DFT results

compound & system & method & remark & ΔE$_{diss}$(0 K) [eV] \\
\hline
VF → V + F (gas phase) & - & CCSD(T)//ωB97X-D3(BJ) & not checked against measurements; a ground state's spin is unsure & 5.57 \\
gas-phase dissociation TiCl4(NCMe) → TiCl4 + MeCN & NCMe: acetonitrile & PBE0-D3(BJ)//ωB97X-D3(BJ) & not checked against measurements & 0.40 \\
gas-phase dissociation BMe2(OAc) → BMe2 + OAc & - & B2GP-PLYP-D3(BJ)//ωB97X-D3(BJ) & not checked against measurements & 5.61 \\
the gas-phase dissociation SbH2(SiMe3) → SbH2 + SiMe3 & - & B2GP-PLYP-D3(BJ)//ωB97X-D3(BJ) & not checked against measurements & 2.62 \\